Simulation summary

According to rev-vdW-DF2, the reaction CH3CH(CH3)OH* → CH3C(CH3)OH* + H* on Ru(0001) precovered with 0.6 cymene per nm² (1.59 nm² cell, cymene: p-cymene) (remark: this method missed its lab check on clean surfaces' barriers; the clean surface's cell may differ in width) has a transition-state destabilisation relative to the clean surface, both energies referenced to the gas (positive = less stable) of 0.10 eV.
According to DD-r2SCAN, the O-Zn pair (O_As–Zn_Ga) in zinc-blende gallium arsenide [F-43m, No. 216] (energetically preferred configuration in each charge state) has a lowest eigenvalue of the elastic dipole tensor in charge state 0 (positive for lattice expansion) of -10.8 eV, a middle principal value of the elastic dipole tensor Pij at q = 0 (positive = expands the crystal) of -10.8 eV and a maximum eigenvalue of the elastic dipole tensor Pij for q = 0 (positive = expansive) of -2.1 eV.
According to DFT-HSE06, the Hf-Si pair (Hf_Al–Si_Al) in corundum (alumina) (charge -1, spin 1/2, about C3 symmetry, nucleus: O with 4 Al at 1.86 to 1.98 Å, 3.0 Å from the atom with the most spin, mean of 3 alike) (remark: this charge is never the stable one) has a ¹⁷O HFC principal value Aii (lowest in magnitude) of -30.3 MHz, an intermediate-magnitude principal value of the ¹⁷O hyperfine tensor of -30.4 MHz, a principal component of A(¹⁷O) with the largest absolute value of -40.8 MHz and a core-polarization contribution to the ¹⁷O isotropic hyperfine coupling constant of 1.97 MHz.
According to DFT-r2SCAN, a free-standing 0.73 nm thick (001) film of ZrSi2 [Cmcm] (4 atomic layers) (remark: not checked against measurements) has an E − E_bulk per atom at 0 K of 0.448 eV per atom and an excess energy normalized by the nominal surface area at 0 K of 1.57 J m-2.